Computed values

clean C54-TiSi2(001) relative to a-HfO2 with a surface coverage of 6.7 OH nm⁻², initial uptake of MoO2Cl2 with no inhibitor, under 10 Pa of precursor by transition-state theory on optB88-vdW//r2SCAN+rVV10 (no better than guessing on published processes) (remark: r2SCAN+rVV10 missed its lab check on sticking probabilities; first steps on ideal surfaces, not a film's selectivity; one patch of a glass that a learned potential made; the slab has a lower form; this approach missed its lab check on selectivity; uptake on TiSi2(001) may be too high) → log10 of the uptake rate on TiSi2(001) over that on HfO2 (250 °C) 0.0, log10 of the uptake rate on TiSi2(001) over that on HfO2 (400 °C) 0.0, log10 of the uptake rate on TiSi2(001) over that on HfO2 (550 °C) 0.1